PBE+U gives Ba2VIrO6 in Fm-3m a volume per atom of 13 Å3/atom.
DFT-PBEsol predicts that CoNiSi4 in P4/mmm ((001) biaxial strain, ε = -1%) has a frequency of the lowest Γ-point optical mode (negative values denote imaginary frequencies) of 190.7 cm^-1.